At the DFT (r2SCAN) level, a selenium dopant on an oxygen site in m-HfO₂ (4-fold Hf-coordinated O site, mean distance 2.20 Å, total magnetic moment 1 μB for q = +5 and 0 μB for q = +4) (remark: it has rearranged away from the named sites; one charge is never the lowest (negative U); an unsure charge correction; one charge would lose its carrier to a band; the host itself traps this carrier about as well; this method missed its lab check) shows a transition level above valence band (+5/+4) of -0.50 eV and a transition level below conduction band (+5/+4) of 5.09 eV.
At the r2SCAN+rVV10 level, substitutional OH on the Te site in a freestanding 2H-MoTe₂ monolayer (remark: such values missed their lab check) shows a transition level above valence band (-1/-2) of 1.78 eV, a transition level below conduction band (-1/-2) of -0.61 eV and a transition level relative to the vacuum level (-1/-2) of -3.29 eV.
According to DD-RSH-CAM, a phosphorus interstitial in rock-salt MgO (remark: a lower state may be missing; an unsure finite-size correction; the host's gap may be too wide; this method missed its lab check) has a transition level above valence band (+5/+3) of 2.94 eV and a transition level below conduction band (+5/+3) of 5.59 eV.
According to DFT (r2SCAN), a boron dopant on a silicon site in alpha-quartz SiO₂ (lowest-energy configuration for each charge state) (remark: not checked against measurements) has a transition level above valence band (0/-1) of 1.08 eV, a pressure coefficient of the transition level's height above the valence band (0/-1) of -51 meV/GPa and a pressure coefficient of the transition level's depth below the conduction band (0/-1) of 144 meV/GPa.
At the r2SCAN with HSE06 band edges + a polaron self-interaction correction level, an aluminum dopant on a scandium site in cubic Sc₂O₃ (8a site, CN = 6 (O), d_avg = 2.12 Å) (remark: the host's gap may be too narrow) shows a transition level above valence band (+1/0) of 0.67 eV and a transition level below conduction band (+1/0) of 5.02 eV.
At the G0W0@r2SCAN + r2SCAN relaxation energies level, a copper interstitial in tetragonal BaTiO₃ (remark: the perfect host is probably unstable at 0 K; a lower state may be missing; less sure for a partly filled d or f shell; the host's gap is unsure; not converged with the cell's size; not checked against measurements) shows a transition level above valence band (+3/+2) of 0.93 eV.
At the hybrid DFT (HSE06) level, a defect pair of substitutional zinc and a lithium interstitial in diamond cubic Si (lowest-energy configuration for each charge state) shows a transition level above valence band (0/-1) of 0.25 eV, a pressure coefficient of the transition level's height above the valence band (0/-1) of -5 meV/GPa and a pressure coefficient of the transition level's depth below the conduction band (0/-1) of -12 meV/GPa.
At the hybrid DFT (HSE06) level, a silver interstitial in 4H-SiC (total magnetic moment 0 μB for q = +1 and 1 μB for q = 0) (remark: one charge is never the lowest (negative U)) shows a transition level above valence band (+1/0) of 2.45 eV and a transition level below conduction band (+1/0) of 0.69 eV.